Computed values

1. zinc-blende GaAs [F-43m], B on Ga's site next to Zn on Ga's site, charge -1, atom: B with 4 As at 2.15 to 2.18 Å, part of the defect: r2SCAN ΔSCF (remark: such values missed their lab check, which had only other elements; one k-point can split like atoms by about 0.3 eV) B 1s BE shift referenced to the boron-on-gallium defect with charge 0 -0.29 eV, B 1s initial-state CLS vs. B_Ga (q = 0) -0.30 eV, final-state relaxation contribution to the B 1s BE shift (reference: B on the Ga sublattice at charge 0) 0.01 eV
2. cubic BAs [F4̄3m, #216], Be replacing B, charge -1, atom: B with 4 As at 2.06 to 2.08 Å, 3.4 Å from the defect: PBEsol ΔSCF on r2SCAN geometries (remark: such values missed their lab check, which had only other elements; one k-point can split like atoms by about 0.3 eV) ΔBE(B 1s) vs. defect-free bulk -0.43 eV
3. 4H-SiC, B replacing C neighboring S replacing C, 4H polytype, charge +1, on the C site with 4 Si at 1.89 Å and the C site with 4 Si at 1.88 to 1.90 Å, atom: B with 4 Si at 1.87 to 1.92 Å, part of the defect: HSE06 ΔSCF on r2SCAN geometries (remark: such values missed their lab check, which had only other elements) B 1s BE shift referenced to the boron-on-silicon defect with charge -1 -3.03 eV
4. MgO, B replacing Mg neighboring Li replacing Mg, charge 0, atom: B with 3 O at 1.40 to 1.43 Å, 2 Mg at 2.41 Å and 1 Li at 2.43 Å, part of the defect: PBEsol ΔSCF on r2SCAN geometries (remark: such values missed their lab check, which had only other elements) B 1s BE shift referenced to the boron-on-magnesium defect with charge +1 -0.61 eV
5. BN [F4̄3m, #216], S replacing N neighboring S replacing N, charge 0, atom: B with 2 N at 1.49 to 1.51 Å, 1 B at 1.64 Å and 2 S at 1.73 to 2.23 Å, 1.7 Å from the defect: HSE06 ΔSCF on r2SCAN geometries (remark: such values missed their lab check, which had only other elements) ΔBE(B 1s) vs. defect-free bulk -2.66 eV
6. fluorinated (1̄11) facet of m-HfO₂ (θ_F = 18.3 nm⁻²), B atom (bonded to 3 F, and to F of the surface) of intact adsorbed BF3, coverage 0.76 per nm²: PBEsol ΔSCF on r2SCAN+rVV10 geometries (remark: not checked against measurements; the surface is metastable, as it has a lower form; a bond of the surface opens) EB(B 1s) − EB(B 1s of B bonded to 3 F in gas-phase BF₃) -1.43 eV